Calculated properties

crystal & system & method & remark & result \\
\hline
Pt 6-mer on Si(111) with a complete CH3 termination of one CH3 on every top Si atom & most stable configuration found, no reaction with the surface & rev-vdW-DF2 & the same calculation in r2SCAN+rVV10 missed its lab check; a larger cell may hold a lower, longer shape; rests on an intact structure that is metastable against reacting with the surface & energy per metal atom referenced to the bulk phase of the metal 2.38 eV; E_4 + E_2 − EN (adsorbed clusters, N the total number of atoms) 3.63 eV; E_3 + E_3 − EN (adsorbed clusters, N the total number of atoms) 1.65 eV \\
4-atom W cluster on TiN(111), with a full layer of O in the places of the next N, and H on one O in three & most stable configuration found, no reaction with the surface & RPBE & the same calculation in r2SCAN+rVV10 missed its lab check; a much lower form may have been missed; rests on an intact structure that is metastable against reacting with the surface; an idealized termination & energy per metal atom referenced to the bulk phase of the metal 3.51 eV; Eb = (E_slab + n E_atom − E_cluster/slab)/n 4.15 eV; E_2 + E_2 − EN (adsorbed clusters, N the total number of atoms) 4.99 eV \\